{"formula": "LaMgIr", "sg": "#189", "xc": "DFT-r2SCAN", "unscreened plasma energy of the conduction electrons [eV]": 2.50, "lowest principal unscreened plasma frequency [eV]": 2.36, "lowest plasmon energy [eV]": 12.31, "solar energy absorption of an opaque layer [%]": 41, "fraction of daylight transmitted by a 10-nm-thick film [%]": 23, "spectral width of the indefinite-permittivity range [eV]": 0.00}
{"formula": "HfZrNiRh", "sg": "F-43m", "xc": "DFT-r2SCAN", "unscreened plasma energy of the conduction electrons [eV]": 5.71, "lowest plasmon energy [eV]": 12.31, "−ε_1/ε_2 at 633 nm": 0.49, "solar energy absorption of an opaque layer [%]": 39, "fraction of daylight transmitted by a 10-nm-thick film [%]": 44, "average interband ε₂ between 800 and 2500 nm": 27}
{"formula": "MnNiRuSn", "sg": "#216", "xc": "DFT-r2SCAN", "unscreened plasma energy of the conduction electrons [eV]": 4.68, "lowest plasmon energy [eV]": 14.28, "solar energy absorption of an opaque layer [%]": 49, "fraction of daylight transmitted by a 10-nm-thick film [%]": 27, "average interband ε₂ between 800 and 2500 nm": 16}
{"formula": "SrPdSb2", "sg": "#63", "xc": "r²SCAN+rVV10", "unscreened plasma energy of the conduction electrons [eV]": 4.48, "lowest principal unscreened plasma frequency [eV]": 2.55, "lowest plasmon energy [eV]": 11.37, "−ε_1/ε_2 at 633 nm": 0.12, "solar energy absorption of an opaque layer [%]": 44, "fraction of daylight transmitted by a 10-nm-thick film [%]": 41}
{"formula": "YbZnIn", "sg": "P63/mmc", "xc": "DFT-r2SCAN", "unscreened plasma energy of the conduction electrons [eV]": 4.87, "lowest principal unscreened plasma frequency [eV]": 4.10, "lowest plasmon energy [eV]": 6.34, "−ε_1/ε_2 at 633 nm": 0.42, "solar energy absorption of an opaque layer [%]": 36, "fraction of daylight transmitted by a 10-nm-thick film [%]": 32}
{"formula": "YCu2In", "sg": "#194", "xc": "DFT-r2SCAN", "unscreened plasma energy of the conduction electrons [eV]": 4.68, "lowest principal unscreened plasma frequency [eV]": 4.27, "lowest plasmon energy [eV]": 12.65, "solar energy absorption of an opaque layer [%]": 43, "fraction of daylight transmitted by a 10-nm-thick film [%]": 34, "spectral width of the indefinite-permittivity range [eV]": 0.00}
{"formula": "In5Ga2Sn", "sg": "#2", "xc": "DFT-r2SCAN", "unscreened plasma energy of the conduction electrons [eV]": 7.80, "lowest principal unscreened plasma frequency [eV]": 7.22, "lowest plasmon energy [eV]": 11.92, "−ε_1/ε_2 at 633 nm": 1.4, "solar energy absorption of an opaque layer [%]": 14, "fraction of daylight transmitted by a 10-nm-thick film [%]": 12}
{"formula": "CaPd2Ge2", "sg": "#139", "xc": "DFT-r2SCAN", "unscreened plasma energy of the conduction electrons [eV]": 5.48, "lowest principal unscreened plasma frequency [eV]": 5.29, "lowest plasmon energy [eV]": 14.46, "−ε_1/ε_2 at 633 nm": 0.53, "solar energy absorption of an opaque layer [%]": 38, "fraction of daylight transmitted by a 10-nm-thick film [%]": 47}